DFT results

Within DFT-r2SCAN, the aluminum-fluorine pair (Al_Ge–F_i) in diamond-cubic Ge (space group Fd-3m, No. 227) (at the measured lattice, charge 0) (remark: such values missed their lab check; one k-point can split like atoms by about 0.3 eV) is found to have a Ge 2p BE shift vs. defect-free bulk in the initial-state approximation (single atom 3.9 Å from the defect centre, higher-valued of 2 environments at this distance) of 0.08 eV, a Ge 2p binding energy shift relative to defect-free bulk in the initial-state approximation (single atom 4.3 Å from the defect centre) of 0.10 eV, a mean initial-state Ge 2p binding energy shift from the pristine crystal for 2 atoms at 4.4 Å from the defect centre, 3rd highest in value of 3 inequivalent sets there of -0.12 eV, a germanium 2p initial-state chemical shift in binding energy, referenced to the perfect lattice, for the atom with the 2nd highest value among 3 distinct kinds lying 4.4 Å from the centre of the defect of -0.09 eV and a germanium 2p initial-state core-level shift (CLS) in binding energy with respect to the pristine crystal, for the one atom with the highest value among 3 inequivalent types 4.4 Å from the center of the defect of 0.10 eV.